Simulation summary

Calculations on rhenium at the coincidence interface of copper (111) with silicon-terminated 3C-SiC(111) (solute coverage 1 atom per 0.72 nm², 13:9 coincidence cell, 13.9° rotation, SiC strained -1.4% and -1.4%) with DFT (r2SCAN) (remark: not checked against measurements; an idealized interface, with no sites tried inside the SiC; the conductor would break within itself first; includes a transfer of charge that parted faces wouldn't have) yield a free-surface segregation energy from a substitutional site in bulk Cu (negative if bound) (solute on the SiC fracture surface) of -0.06 eV. With DFT (r2SCAN), we obtain for Hf at the Σ11 (113)[1-10] symmetric tilt grain boundary in fcc Cu (one solute atom per 0.85 nm²) (remark: not checked against measurements) a free-surface segregation energy from a substitutional site in bulk Cu (negative if bound) (solute at its most stable site on either fracture surface) of -0.33 eV.